Compound  Space group  Functional  Result
monoclinic cesium barium fluoride CsBaF3  C2/c, #15  r2SCAN  calculated least direct gap 6.42 eV
BaGaTaO5  C2/c  HSE06  calculated least direct gap 5.11 eV; calculated band gap with spin-orbit coupling 5.01 eV; calculated least direct gap with spin-orbit coupling 5.08 eV
PH2F3  Cmc21  r²SCAN+rVV10  calculated least direct gap 7.30 eV
orthorhombic yttrium bismuth ruthenium oxide YBiRu2O7  Imma, #74  HSE06  calculated least direct gap 1.56 eV
ZnTa2(P2O7)3  P21/c  HSE06  calculated least direct gap 5.20 eV; calculated band gap with spin-orbit coupling 5.10 eV; calculated least direct gap with spin-orbit coupling 5.10 eV
Tl2Ag2ThTe4  C2/m  HSE06  calculated least direct gap 1.39 eV; calculated band gap with spin-orbit coupling 1.28 eV; calculated least direct gap with spin-orbit coupling 1.28 eV
monoclinic Pb3(PO4)2  -  HSE06  calculated least direct gap 5.00 eV; calculated band gap with spin-orbit coupling 4.41 eV; calculated least direct gap with spin-orbit coupling 4.58 eV
cubic rubidium cerium ruthenium hydride RbCeRuH6  F-43m, #216  HSE06  calculated least direct gap 3.37 eV